First-principles data

When the reaction MoO2Cl2 → MoO2Cl* + Cl* at a full inhibitor layer of hexamethyldisilazane (bound by SiMe3(NHSiMe3) → Si2C6H18N* + ½ H2; 1.7 per nm²), less one molecule per cell, on TiN (100), bare (1.78 nm² cell, gas at 10 Pa) is calculated with transition-state theory on optB88-vdW//r2SCAN+rVV10 (remark: not checked against measurements; its electronic state is in doubt; the product can fall back, so it assumes a further step that takes 1 s; with estimated vibrations), the log10 of the net turnover frequency in s⁻¹ at 250 °C, neglecting competing reactions is -3.5, the log10 of the net turnover frequency in s⁻¹ at 400 °C, neglecting competing reactions is -2.5 and the log10 of the net turnover frequency in s⁻¹ at 550 °C, neglecting competing reactions is -1.9.

We ran transition-state theory on rev-vdW-DF2//r2SCAN+rVV10 on the reaction [C2H3O2]* + Ru(cymene)(chd) → [C2H3O2]Ru(cymene)* + chd (Ru(cymene)(chd) = (1,3-cyclohexadiene)(p-cymene)ruthenium) at a full inhibitor layer of acetic acid (bound by AcOH → C2H3O2* + ½ H2; 7.6 per nm²), less one molecule per cell, on clean Ru(0001) (1.57 nm² cell, gas at 10 Pa) (remark: not checked against measurements; a spectator ligand has slipped on or left its metal; an unconfirmed saddle; with estimated vibrations) and found that its log10 of the net turnover frequency in s⁻¹ at 150 °C, neglecting competing reactions is -30.9, its log10 of the net turnover frequency in s⁻¹ at 250 °C, neglecting competing reactions is -25.0 and its log10 of the net turnover frequency in s⁻¹ at 350 °C, neglecting competing reactions is -21.1.

When the reaction [C5H7O2]* + RuCp2 → C5H5* + [C5H7O2]Ru(C5H5) (RuCp2 = bis(cyclopentadienyl)ruthenium) at a full inhibitor layer of acetylacetone (enol) (bound by Hacac + NH2* → C5H7O2* + NH3; 3.4 per nm²) on amorphous Si₃N₄ surface with 4.3 NH₂ nm⁻² and 4.3 NH nm⁻² (1.16 nm² cell, gas at 10 Pa) is calculated with transition-state theory on rev-vdW-DF2//r2SCAN+rVV10 (remark: not checked against measurements; from a constrained structure, not a true saddle; its edge-sharing tetrahedra may be unusually reactive; one patch of a glass that a learned potential made; the final products' energy is unknown; the slab has a lower form; with estimated vibrations), the log10 of the net turnover frequency in s⁻¹ at 150 °C, neglecting competing reactions is -76.5, the log10 of the net turnover frequency in s⁻¹ at 250 °C, neglecting competing reactions is -62.0 and the log10 of the net turnover frequency in s⁻¹ at 350 °C, neglecting competing reactions is -52.1.

We ran transition-state theory on optB88-vdW//r2SCAN+rVV10 on the reaction O-H* + Mo(cht)(CO)3 → O-Mo(CO)3(cht·H)* (Mo(cht)(CO)3 = tricarbonyl(cycloheptatriene)molybdenum) at a full inhibitor layer of butylphosphonic acid (bound by BuPO3H2 + OH* → PC4H10O3* + H2O; 3.4 per nm²) on amorphous SiO₂ with 4.1×10¹⁴ OH/cm² (1.45 nm² cell, gas at 10 Pa) (remark: not checked against measurements; an unconfirmed saddle; one patch of a glass that a learned potential made; the product can fall back, so it assumes a further step that takes 1 s; the slab has a lower form; with estimated vibrations) and found that its log10 of the net turnover frequency in s⁻¹ at 150 °C, neglecting competing reactions is -25.4, its log10 of the net turnover frequency in s⁻¹ at 250 °C, neglecting competing reactions is -23.2 and its log10 of the net turnover frequency in s⁻¹ at 350 °C, neglecting competing reactions is -21.8.

We ran transition-state theory on r2SCAN+rVV10 on the reaction HfCl4 → HfCl4* (between the inhibitors) at a full inhibitor layer of diethyl disulfide (bound by Et2S2 → 2 C2H5S*; 2.7 per nm²), less one molecule per cell, on clean W(110) (1.48 nm² cell, gas at 10 Pa) (remark: not checked against measurements; from a constrained structure, not a true saddle; the inhibitors move aside, over an unknown barrier; the top may be a constrained point on the way into the layer; with estimated vibrations) and found that its log10 of the net turnover frequency in s⁻¹ at 150 °C, neglecting competing reactions is 4.1, its log10 of the net turnover frequency in s⁻¹ at 250 °C, neglecting competing reactions is 4.0 and its log10 of the net turnover frequency in s⁻¹ at 350 °C, neglecting competing reactions is 3.6.

We ran transition-state theory on r2SCAN+rVV10 on the reaction [C4H9S]* + Mo(cht)(CO)3 → [C4H9S]Mo(cht)(CO)2* + CO (Mo(cht)(CO)3 = tricarbonyl(cycloheptatriene)molybdenum) at a full inhibitor layer of butanethiol (bound by BuSH → C4H9S* + ½ H2; 5.9 per nm²), less one molecule per cell, on clean Mo(110) (1.54 nm² cell, gas at 10 Pa) (remark: not checked against measurements; a structure isn't fully relaxed; from a constrained structure, not a true saddle; the final products' energy is unknown; with estimated vibrations) and found that its log10 of the net turnover frequency in s⁻¹ at 150 °C, neglecting competing reactions is -51.3, its log10 of the net turnover frequency in s⁻¹ at 250 °C, neglecting competing reactions is -42.2 and its log10 of the net turnover frequency in s⁻¹ at 350 °C, neglecting competing reactions is -36.0.

We ran transition-state theory on r2SCAN+rVV10 on the reaction HfCp(NMe2)3 → C11H22HfN3* + H* (by C-H scission; HfCp(NMe2)3 = (cyclopentadienyl)tris(dimethylamido)hafnium) at a full inhibitor layer of benzenethiol (bound by PhSH → C6H5S* + ½ H2; 5.4 per nm²), less one molecule per cell, on bare Cu(111) (1.48 nm² cell, gas at 10 Pa) (remark: not checked against measurements; a higher saddle may lie on the way; a product has no bond to the surface, and might desorb; a surface atom is drawn up, over an unknown barrier; an unconfirmed saddle; with estimated vibrations) and found that its log10 of the net turnover frequency in s⁻¹ at 150 °C, neglecting competing reactions is -29.7, its log10 of the net turnover frequency in s⁻¹ at 250 °C, neglecting competing reactions is -24.5 and its log10 of the net turnover frequency in s⁻¹ at 350 °C, neglecting competing reactions is -21.0.

We ran transition-state theory on optB88-vdW//r2SCAN+rVV10 on the reaction SiMe3Cl → SiMe3* + Cl* (SiMe3Cl = chlorotrimethylsilane) on amorphous HfO₂ with 6.7×10¹⁴ OH/cm² (1.19 nm² cell, gas at 10 Pa) (remark: r2SCAN+rVV10 missed its lab check on sticking probabilities; a lower path may exist; one patch of a glass that a learned potential made; the product can fall back, so it assumes a further step that takes 1 s; with estimated vibrations) and found that its log10 of the net turnover frequency in s⁻¹ at 150 °C, neglecting competing reactions is -3.0, its log10 of the net turnover frequency in s⁻¹ at 250 °C, neglecting competing reactions is -2.6, its log10 of the net turnover frequency in s⁻¹ at 350 °C, neglecting competing reactions is -2.5 and its log10 of the net turnover frequency in s⁻¹ at 450 °C, neglecting competing reactions is -3.7.

We ran transition-state theory on HSE06-D3(BJ)//r2SCAN+rVV10 on the reaction O-H* + MoCl5 → O-MoCl4* + HCl at a full inhibitor layer of acetic acid (bound by AcOH + OH* → C2H3O2* + H2O; 5.4 per nm²) on amorphous Al₂O₃ with 7.2×10¹⁴ OH/cm² (1.11 nm² cell, gas at 10 Pa) (remark: not checked against measurements; a higher saddle may lie on the way; a product has no bond to the surface, and might desorb; a surface atom is drawn up, over an unknown barrier; an unconfirmed saddle; one patch of a glass that a learned potential made; other bonds change too; the reference layer relaxed to a lower form; the slab has a lower form; with estimated vibrations) and found that its log10 of the net turnover frequency in s⁻¹ at 250 °C, neglecting competing reactions is -18.4, its log10 of the net turnover frequency in s⁻¹ at 400 °C, neglecting competing reactions is -14.8 and its log10 of the net turnover frequency in s⁻¹ at 550 °C, neglecting competing reactions is -12.6.